Calculated properties

Formula & Space group & Method & Theoretical Eg [eV] \\
\hline
Ba2VN3 & Cmce & HSE06 hybrid DFT & 2.40 \\